r2SCAN, against HSE06's band edges gives Si on P's site in ZnP2 (P41212) a defect's donor level, below the conduction-band bottom of 1.86 eV, a defect's acceptor level, above the valence-band top of 0.81 eV, a defect's deepest level, from the nearer band edge of 0.81 eV, a peak energy of the acceptor's emission of 1.18 eV and a defect's classical barrier to capture of 2.18 eV.

r2SCAN+rVV10, against HSE06's band edges gives H_i in monoclinic AsSe2 (P2_1/c) a defect's donor level, below the conduction-band bottom of 1.09 eV, a defect's acceptor level, above the valence-band top of 0.66 eV, a defect's deepest level, from the nearer band edge of 0.66 eV and a formation energy of interstitial H⁺ at the valence-band top of 0.77 eV.

r2SCAN+rVV10, against HSE06's band edges gives H_i in trigonal BiMgTeI3 (P3m1) a defect's donor level, below the conduction-band bottom of 0.95 eV, a defect's acceptor level, above the valence-band top of 1.23 eV, a defect's deepest level, from the nearer band edge of 0.95 eV and a formation energy of interstitial H⁺ at the valence-band top of 0.93 eV.

r2SCAN, against HSE06's band edges predicts that Ni_i in YAP (yttrium orthoaluminate) has a defect's donor level, below the conduction-band bottom of 2.98 eV, a defect's acceptor level, above the valence-band top of 6.59 eV and a defect's deepest level, from the nearer band edge of 2.98 eV.

r2SCAN, against HSE06's band edges gives H_i in monoclinic BaYCuSe3 (P2_1/m) a defect's donor level, below the conduction-band bottom of 0.42 eV, a defect's deepest level, from the nearer band edge of 0.42 eV and a defect's acceptor level, above the valence-band top of 1.09 eV.

r2SCAN, against HSE06's band edges gives H_i in stannite copper zinc silicon sulfide a defect's donor level, below the conduction-band bottom of 1.36 eV, a defect's acceptor level, above the valence-band top of 1.18 eV, a defect's deepest level, from the nearer band edge of 1.18 eV and a formation energy of interstitial H⁺ at the valence-band top of 1.00 eV.

a hydrogen-like model (on r2SCAN+rVV10's band mass) gives O_N in triclinic B25C6N25 (P1) (remark: a hydrogen-like estimate) a defect's donor level, below the conduction-band bottom of 0.23 eV and a defect's deepest level, from the nearer band edge of 0.23 eV.

r2SCAN+rVV10, against HSE06's band edges gives H_i in orthorhombic NaSiB6 (Cmce) a defect's donor level, below the conduction-band bottom of 1.01 eV, a defect's acceptor level, above the valence-band top of 1.90 eV, a defect's deepest level, from the nearer band edge of 1.01 eV and a formation energy of interstitial H⁺ at the valence-band top of 0.55 eV.